Calculated properties

BEEF-vdW predicts that the (10-10) surface of NiAuIn2 (P-3m1) (3.6 Å film) (remark: doubtful: it includes the strain energy of another functional's geometry) has a surface energy γ of 0.75 J m⁻².
DFT (PBEsol) gives AuCu<sub>5</sub>Ga<sub>2</sub> (I4/mmm) a D(E) averaged from about 0.4 eV below to about 0.4 eV above E<sub>F</sub> of 0.302 states/eV per atom.